At the r²SCAN level, Fe5Co2Pd5 (P4/mmm) shows a bulk modulus of 184 GPa.
At the r²SCAN level, ScGa3Al2(10-10) surface (P-3m1) shows a surface energy of 0.98 J/m2.
At the r²SCAN level, Ga27As26N (P1) shows an energy of formation of -0.43 eV/atom.
At the r²SCAN+rVV10, against HSE06's band edges level, P on S's site in LiZn8Be6AlS16 (P1) shows a defect's donor level, below the conduction-band bottom of 3.51 eV, a defect's acceptor level, above the valence-band top of 1.66 eV, a defect's deepest level, from the nearer band edge of 1.66 eV, a peak energy of the acceptor's emission of 2.32 eV and a defect's classical barrier to capture of 2.79 eV.
According to r²SCAN+U+rVV10, Ca7MnTaW7O32 (P1) (remark: the magnetic order is undecided) has a largest atomic moment of 3.43 μB.
At the r²SCAN level, Sc3B5Sb (P-3m1) shows a volume of 12.8 Å³/atom.
According to r²SCAN, Zr3WRe5 (R-3m) has a density of 14.58 g/cm³, an energy above competing phases of 12 meV/atom, a cohesive energy of 7.33 eV/atom and a states at Fermi level of 0.98 per eV per atom.
According to r²SCAN, Ti3Os4Ge(321) surface (Im-3m) has a surface energy of 3.04 J/m2.
At the r²SCAN level, LiRhAl2 (Fm-3m) shows a bulk modulus of 130 GPa.
According to r²SCAN, a neutral vacant N site (Va_N) in MgAl2ZrN4 (R-3m) has a change of the net moment by a vacancy of 0.00 μB.
According to HSE, Ga4O5 (C2/c) has a net moment of 0.00 μB/atom.
At the r²SCAN level, NaAgAl2(CO3)2(OH)4 (C2/m) shows an energy of formation of -1.80 eV/atom.